{"formula": "AuAl2", "sg": "Fm-3m", "xc": "r2SCAN", "compression modulus [GPa]": 118}